An O atom (bonded to 1 In and 3 Zn; 2.70 Å from the defect) at interstitial H (charge -1; as H on metal; nearest metals Ga at 1.7 Å, Zn at 1.8 Å, Ga at 2.9 Å, Zn at 2.9 Å and Ga at 3.2 Å) in amorphous InGaZnO4 was studied in r²SCAN (remark: not checked against measurements; a learned potential made the glass; usually not the lowest form at this charge; without the cell's charged background, about 0.2 eV higher per unit of positive charge; with the core hole its sign may differ), where its O 1s binding energy shift in the initial-state approximation, relative to the O mean in the pristine film equals -0.30 eV and its initial-state oxygen 1s core-electron binding energy minus that of the same atom without the defect equals -0.23 eV. Within r²SCAN, an O atom (bonded to 4 In; 3.94 Å from the defect) at an O vacancy (charge +2; the missing O was bonded to 3 In and 1 Zn; nearest metals In at 2.4 Å, Zn at 2.5 Å, In at 2.6 Å, In at 2.6 Å and In at 3.4 Å) in amorphous In-Ga-Zn oxide (In:Ga:Zn = 2:1:1) (remark: not checked against measurements; a learned potential made the glass; without the cell's charged background, about 0.2 eV higher per unit of positive charge; with the core hole its sign may differ) is found to have an O 1s binding energy shift in the initial-state approximation, relative to the O mean in the pristine film of -0.06 eV and an initial-state oxygen 1s core-electron binding energy minus that of the same atom without the defect of 0.13 eV. Within r²SCAN, an O atom (bonded to 2 In, 1 Ga and 1 Zn; 3.89 Å from the defect) at interstitial H (charge -1; as H on metal; nearest metals Zn at 1.6 Å, In at 2.1 Å, Zn at 2.6 Å, Zn at 2.7 Å and Zn at 3.1 Å) in amorphous In-Ga-Zn oxide (In:Ga:Zn = 3:1:2) (remark: not checked against measurements; a learned potential made the glass; usually not the lowest form at this charge; without the cell's charged background, about 0.2 eV higher per unit of positive charge; with the core hole its sign may differ) is found to have an O 1s binding energy shift in the initial-state approximation, relative to the O mean in the pristine film of -0.01 eV and an initial-state oxygen 1s core-electron binding energy minus that of the same atom without the defect of -0.07 eV. An O atom (neighbours In at 2.03 Å (which has 6 O), In at 2.06 Å (4 O), In at 2.39 Å (6 O), In at 2.42 Å (6 O); 2.51 Å from the defect) at an O vacancy holding two H (charge 0; as two H on metals; the missing O was bonded to 3 In; nearest metals In at 1.9 Å, In at 2.1 Å, In at 2.1 Å, In at 3.7 Å and In at 3.7 Å) in amorphous In-Ga-O with In:Ga = 3:1 was studied in r²SCAN (remark: not checked against measurements; a learned potential made the glass; with the core hole its sign may differ), where its O 1s binding energy shift in the initial-state approximation, relative to the O mean in the pristine film equals -0.17 eV and its initial-state oxygen 1s core-electron binding energy minus that of the same atom without the defect equals 0.36 eV. An O atom (bonded to 1 In and 3 Zn; 2.82 Å from the defect) at an O vacancy (charge 0; the missing O was bonded to 1 In and 3 Zn; nearest metals Zn at 1.7 Å, In at 1.9 Å, Zn at 1.9 Å, Zn at 2.2 Å and Zn at 3.0 Å) in amorphous In-Zn oxide (In:Zn = 1:3) was studied in r²SCAN (remark: not checked against measurements; a learned potential made the glass; it may ionize in a larger cell; with the core hole its sign may differ), where its O 1s binding energy shift in the initial-state approximation, relative to the O mean in the pristine film equals -0.53 eV and its initial-state oxygen 1s core-electron binding energy minus that of the same atom without the defect equals -0.29 eV. Within r²SCAN, an O atom (bonded to 2 In and 1 Ga; 3.98 Å from the defect) at an O vacancy holding one H (charge +1; as H on metal; the missing O was bonded to 1 In and 2 Ga; nearest metals Ga at 1.9 Å, In at 2.0 Å, Ga at 2.9 Å, In at 3.1 Å and Zn at 3.3 Å) in amorphous In-Ga-Zn oxide (In:Ga:Zn = 1:2:1) (remark: not checked against measurements; a learned potential made the glass; includes a lasting rearrangement of the glass; without the cell's charged background, about 0.2 eV higher per unit of positive charge; with the core hole its sign may differ) is found to have an O 1s binding energy shift in the initial-state approximation, relative to the O mean in the pristine film of -0.51 eV and an initial-state oxygen 1s core-electron binding energy minus that of the same atom without the defect of -0.13 eV. Within r²SCAN, an O atom (bonded to 2 In and 1 Ga; 2.63 Å from the defect) at interstitial H (charge -1; as H on metal; nearest metals In at 1.8 Å, In at 2.0 Å, Ga at 2.1 Å, In at 2.6 Å and In at 3.5 Å) in In-Ga-Zn oxide (amorphous, 4:2:3 metal atomic ratio) (remark: not checked against measurements; a learned potential made the glass; usually not the lowest form at this charge; without the cell's charged background, about 0.2 eV higher per unit of positive charge; with the core hole its sign may differ) is found to have an O 1s binding energy shift in the initial-state approximation, relative to the O mean in the pristine film of -0.23 eV and an initial-state oxygen 1s core-electron binding energy minus that of the same atom without the defect of -0.28 eV.